First-principles data

compound	symmetry	method	remark	NaTlS3–NaTlSe3 mixing energy (Cm endmembers as reference) [meV/atom]
Na2Tl2Se5S	Cm	DFT-LDA	doubtful: it includes the strain energy of another functional's geometry	21.19
NaTlSeS2	Cc	DFT-LDA	doubtful: it includes the strain energy of another functional's geometry	17.16